Simulation summary

| Formula | System | Theory | Remark | Quadrupole coupling C_Q of ¹⁷O [MHz] |
|---|---|---|---|---|
| non-crystalline InGaZnO$_4$ | O atom (bonded to 1 In, 1 Ga and 1 Zn; 2.77 Å from the defect) at an O vacancy holding one H (charge +1; as H on metal; the missing O was bonded to 1 Ga and 2 Zn; nearest metals Ga at 1.7 Å, Zn at 2.2 Å, Zn at 2.3 Å, Ga at 3.2 Å and Ga at 3.4 Å) | HSE06 on r2SCAN geometries | such values missed their lab check; a learned potential made the glass | 5.48 |